We ran r²SCAN + spin-orbit coupling on tetragonal YSi2 (at the r2SCAN equilibrium geometry) and found that its ballistic conductance per area (across the (001) plane) is 0.651 ×10¹⁵ S/m², its ballistic conductance per area (across the (100) plane) is 0.542 ×10¹⁵ S/m², its ballistic conductance per area (across the (110) plane) is 0.571 ×10¹⁵ S/m², its ballistic conductance per area (across the (101) plane) is 0.556 ×10¹⁵ S/m² and its ballistic conductance per area (across the (111) plane) is 0.579 ×10¹⁵ S/m².

When N_O in amorphous In-Ga-Zn-O (In:Ga:Zn = 1:3:2) (O site, original bond lengths Ga–O 1.84 Å, Zn–O 1.98 Å, Ga–O 2.01 Å, Zn–O 2.16 Å, EF at the CBM, referenced to ½N2 and ½O2) is calculated with DD-PBE0 (remark: a learned potential made the glass; not checked against measurements, and a related check on crystals missed; one site in one model), the formation energy (charge +1) is 5.76 eV and the formation energy (charge -1) is 2.73 eV.

When the point defect Zn(Si) in N2 O1 Si2 in Cmc2_1, No. 36 (μ_tot(q = -1) = 1 μB, μ_tot(q = -2) = 0 μB) is calculated with HSE06, the transition level above valence band (-1/-2) is 1.91 eV and the transition level below conduction band (-1/-2) is 4.69 eV.

When gaseous Ta(NtBu)(NEt2)3 (name: (tert-butylimido)tris(diethylamido)tantalum (TBTDET)) is calculated with ωB97X-D3(BJ), the zero-point energy is 14.877 eV.

When adsorbed PF3 on the Co/Si-terminated (110) surface of CoSi2 (supercell area of 1.21 nm²) is calculated with rev-vdW-DF2, the work function (3.3 per nm²) is 5.57 eV, the mean Bader charge per adsorbate (3.3 per nm²) is -0.05 e, the work function (4.1 per nm²) is 5.54 eV, the mean Bader charge per adsorbate (4.1 per nm²) is -0.06 e, the work function (4.9 per nm²) is 5.48 eV and the mean Bader charge per adsorbate (4.9 per nm²) is -0.06 e.

When the gas-phase dissociation WO2(OH)(OtBu) → WO2(OH) + OtBu is calculated with r²SCAN-D4//ωB97X-D3(BJ) (remark: not checked against measurements), the bond dissociation energy at 0 K is 4.79 eV.

We ran PBE0-D3(BJ)//ωB97X-D3(BJ) on the gas-phase DEA channel IrCl2(OH) + e⁻ → IrCl2⁻ + OH (remark: not checked against measurements; a ground state's spin is unsure) and found that its thermochemical threshold energy at 0 K is -0.36 eV.

We ran harmonic transition-state theory on optB88-vdW//rev-vdW-DF2 on the reaction SiHCl* → SiH* + Cl* on Mo(321) (remark: the same calculation in rev-vdW-DF2 missed its lab check on barriers) and found that its log10 of the forward rate constant in s⁻¹ (200 °C) is 11.2, its log10 of the forward rate constant in s⁻¹ (300 °C) is 11.4, its log10 of the forward rate constant in s⁻¹ (400 °C) is 11.5 and its log10 of the backward rate constant in s⁻¹ (300 °C, per site at unit coverages) is 1.0.